- dissociation of adsorbed RuCl2(CO)2 into adsorbed RuCl(CO)2 and adsorbed Cl on the Ru/Si-terminated (110) surface of CsCl-type RuSi: rev-vdW-DF2 (remark: the saddle has no imaginary mode on a rigid slab) breaking Ru-Cl bond distance at the TS 4.84 Å, Bader charge on the adsorbate in the transition state (net) -1.43 e, zero-point vibrational energy correction to the forward reaction barrier -0.02 eV
- Al* + RuCl₄* → AlCl* + RuCl₃* on Al-terminated RuAl(100): rev-vdW-DF2 (remark: the saddle is only one stage's, and another may be higher; DFT didn't follow the whole path) breaking Ru-Cl bond distance at the TS 2.40 Å, r(Cl···Al) of the newly forming bond in the transition structure 3.25 Å, abs(ν_imag) at the TS, rigid slab 48 cm-1, Bader charge on the adsorbate in the transition state (net) -2.69 e, zero-point vibrational energy correction to the forward reaction barrier -0.01 eV